Simulation summary

Within GFN1-xTB (tight binding), Ti₄VN₅ (space group R-3m) (+1.5% biaxial strain in the (11-20) plane) is found to have a volume per atom of 8.8 Å^3/atom.